Calculated properties

| Compound | Symmetry | Case | Theory | Remark | Result |
|---|---|---|---|---|---|
| Hf2Nb2TiC5 | R3m | Ta substituting for Ti, 1 in 4 | DFT (r2SCAN) | - | density of states N(E) averaged over approximately E<sub>F</sub> ± 0.4 eV 0.272 states/eV per atom |
| CrB-type VB | - | (100) face, thickness t = 9.0 Å | DFT (PBEsol) | - | density of states N(E) averaged over approximately E<sub>F</sub> ± 0.2 eV 0.689 states/eV per atom |
| Rh<sub>4</sub>PtGa<sub>5</sub> | P4/mmm | - | DFT (PBEsol) | - | density of states N(E) averaged over approximately E<sub>F</sub> ± 0.2 eV 0.356 states/eV per atom |
| HfVGe | P4/nmm | - | r2SCAN+SOC | - | density of states N(E) averaged over approximately E<sub>F</sub> ± 0.2 eV 0.398 states/eV per atom |
| Ir<sub>3</sub>Sn<sub>4</sub> | R-3m | - | PET-OMAD-S (machine-learned potential) | without LO-TO splitting | top zone-centre optical mode 191 cm^-1 |
| CsMnO<sub>6</sub>At | P312 | - | DFT (r2SCAN) | - | highest spin magnetic moment among all atomic sites 2.732 Bohr magnetons |
| InGaPSb | P3m1 | As<sub>Sb</sub>, site fraction 1/9 | MACE-MPA-0 (machine-learned potential) | - | energy of substitution -0.31 eV |
| VMo<sub>2</sub> | I4/mmm | (001) face, thickness t = 18.4 Å | DFT (PBEsol) | - | density of states N(E) averaged over approximately E<sub>F</sub> ± 0.2 eV 1.010 states/eV per atom |
| orthorhombic SiS<sub>2</sub> | Ibam | W<sub>Si</sub>, site fraction 1/16 | r2SCAN+rVV10 | - | energy of substitution 2.81 eV |
| LiSrP | P6<sub>3</sub>/mmc | (11-20) face, thickness t = 10.9 Å | hybrid DFT (HSE06) | - | calculated direct band gap 1.557 eV |
| Mg2YAu | Cmcm | (010) surface, 15.2 Å film | DFT (r2SCAN) | - | mean nearest-neighbour distance 2.818 Å; slab thickness between the outermost nuclei 13.86 Å; closest atom–atom distance 2.747 Å |
| TiV<sub>3</sub> | P4/nmm | (100) face, thickness t = 4.5 Å | r2SCAN+rVV10 | - | calculated VBM–CBM gap 0.00 eV |